Calculated properties

LaCuTeS in No. 14, (011) slab; r2SCAN+rVV10; specific surface energy: 0.74 J/m²
MgHg2CdTe4 in I-4, (102) surface; r2SCAN meta-GGA; specific surface energy: 0.23 J/m²